F at an interstitial site in hexagonal lanthana (P-3m1, no. 164) was studied in r2SCAN, where its minimum F–O interatomic distance in charge state -1 equals 2.57 angstrom.